{"compound": "HfGeTi2O8", "space_group": "No. 143", "system": "N replacing O (next to 1 Hf and 1 Ti), dopant: N, 12.5%", "method": "DFT-r2SCAN", "cell length a [Å]": 5.974, "c [Å]": 9.797, "mean dopant-site bond length (CN = 2) [Å]": 1.958, "ΔV_atom/V_atom [%]": 2.871}